First-principles data

At the r²SCAN level, tetragonal SmAu2Al2 intermetallic [P4/nmm] shows an unscreened plasma energy of the conduction electrons of 5.39 eV, a smallest principal value of unscreened ħω_p of 4.50 eV, an energy of the lowest plasmon mode of 12.49 eV, a −Re(ε)/Im(ε) at a wavelength of 633 nm of 0.45, a solar absorptance of an opaque sample of 38 % and a visible light transmission (VLT) through a 10 nm film of 38 %.